{"formula": "Nb2PdIn", "sg": "Pmma", "xc": "r2SCAN meta-GGA", "absorption of a small sphere in water (400 to 700 nm) [μm²/μm³]": 13, "absorption of a small sphere in water (700 to 1350 nm) [μm²/μm³]": 4.4}
{"formula": "tetragonal Ni2YGeSi", "sg": "I4mm", "xc": "r2SCAN meta-GGA", "interband ε2 (3 eV)": 10, "interband ε2 (5 eV)": 8.4}
{"formula": "tetragonal AgLaO", "sg": "P4/nmm", "xc": "r2SCAN meta-GGA", "energy of formation [eV/atom]": -2.1}
{"formula": "tetragonal AuK2", "sg": "I4/mcm", "xc": "r2SCAN meta-GGA", "reflectance (450 nm) [%]": 17, "reflectance (550 nm) [%]": 27, "reflectance (633 nm) [%]": 38, "reflectance (650 nm) [%]": 38}